Formula; Symmetry; Method; Heat of formation [eV atom⁻¹]
tetragonal HfTiLi; #129; HSE; 0.19